{"compound": "CaTiWO6", "space_group": "No. 163", "method": "r²SCAN", "quadrupole coupling size (Ti) [MHz]": 0.846, "highest NQR line (Ti) [MHz]": 0.181, "field gradient Vzz (W) [×10²¹ V/m²]": 4.37, "field gradient's asymmetry (W)": 0.00, "field gradient Vzz (O) [×10²¹ V/m²]": 0.79, "field gradient's asymmetry (O)": 0.92}